{"formula": "InGaZnO4 in a low-density amorphous state at 5.53 g/cm³", "case": "12 O atoms (those within 4 Å of the defect) at an O vacancy (charge +2; the missing O was bonded to 1 Ga and 2 Zn; nearest metals Zn at 2.3 Å, Ga at 2.3 Å, Ga at 3.0 Å, Zn at 3.2 Å and Ga at 3.8 Å)", "xc": "r2SCAN", "remark": "not checked against measurements; a learned potential made the glass; includes a lasting rearrangement of the glass; without the cell's charged background, about 0.2 eV higher per unit of positive charge", "average initial-state O 1s BE shift vs. the same atoms in the defect-free cell [eV]": 0.03}